Calculated properties

GeMnRh₂ (P4/mmm) was studied in r²SCAN, where its mean Bader basin volume (Rh) equals 16.2 Å³, its mean Bader basin volume (Mn) equals 9.9 Å³ and its mean Bader basin volume (Ge) equals 13.1 Å³.
C19H12F6O (Pc) was studied in r²SCAN+rVV10, where its energy above hull equals 256 meV/atom, its cohesive energy equals 5.21 eV/atom and its density equals 1.65 g/cm³.
Rh6CuZn (C2/m) was studied in r²SCAN, where its nearest neighbours (Rh–Cu) equals 2.65 Å, its nearest neighbours (Rh–Rh) equals 2.65 Å and its nearest neighbours (Rh–Zn) equals 2.67 Å.
As₂CeRh₂ (P4/nmm) was studied in r²SCAN, where its density equals 9.02 g/cm³.
Within r²SCAN+rVV10, C15H9ClN4O (P-1) is found to have a nearest neighbours (H–N) of 1.03 Å, a nearest neighbours (C–H) of 1.08 Å, a nearest neighbours (C–N) of 1.16 Å, a nearest neighbours (N–N) of 1.30 Å, a nearest neighbours (C–O) of 1.37 Å and a nearest neighbours (C–C) of 1.38 Å.
NaV(SO4)2 (R-3) was studied in r²SCAN+U, where its calculated band gap equals 1.72 eV.
GeLa₂NiO₆ (P2₁/c) was studied in r²SCAN+U, where its nearest neighbours (Ge–O) equals 1.90 Å, its nearest neighbours (Ni–O) equals 2.06 Å and its nearest neighbours (La–O) equals 2.41 Å.
PtZr₃ (Cmcm) was studied in r²SCAN, where its permittivity at 633 nm (ε1) equals -3.6 and its permittivity at 633 nm (ε2) equals 27.
Within r²SCAN, BBe₂F₂O₃Rb (R3̄c) is found to have a shear modulus of 39.5 GPa, a Young's modulus of 95.8 GPa, a Poisson ratio of 0.21, a density of 2.95 g/cm³, a hydrostatic bulk modulus of 33.9 GPa and a universal anisotropy index of 5.0.
Hf5Si4 (P63/mcm) was studied in r²SCAN, where its plasma frequency equals 3.28 eV, its rms Fermi velocity equals 4.59 ×10⁵ m/s, its resistivity times mean free path equals 22.2 ×10⁻¹⁶ Ω m², its lowest plasma frequency equals 2.55 eV, its highest plasma frequency equals 4.38 eV and its resistivity times mean free path along best axis equals 13.8 ×10⁻¹⁶ Ω m².
Ag₅Y₂Zn₅ (Pmmm) was studied in r²SCAN, where its states at the Fermi level equals 0.46 per eV per atom.
KPu₂Se₆Tl₃ (C2/m) was studied in r²SCAN+rVV10, where its formation energy equals -1.16 eV/atom.
Within r²SCAN, Au₅InSr₁₂ (Immm) is found to have an electrons per atom (filled shells, Au 5d) of 9.9, a band centre from the Fermi level (filled shells, Au 5d) of -4.66 eV, an electrons per atom (filled shells, In 5s) of 1.7, a band centre from the Fermi level (filled shells, In 5s) of -4.83 eV, an electrons per atom (filled shells, In 5p) of 3.7 and a band centre from the Fermi level (filled shells, In 5p) of -0.81 eV.
F₁₂Ni₃Rb₄Tl (Im3̄m) was studied in r²SCAN+U, where its nearest neighbours (Ni–F) equals 1.92 Å, its nearest neighbours (Tl–F) equals 2.31 Å and its nearest neighbours (Rb–F) equals 2.99 Å.
MoSb₂ (C2/m) was studied in HSE06, where its calculated band gap with spin-orbit coupling equals 0.00 eV.
Within r²SCAN, Fe₅Hf₆Mo (Cmmm) is found to have a net magnetic moment of 0.17 μB/atom.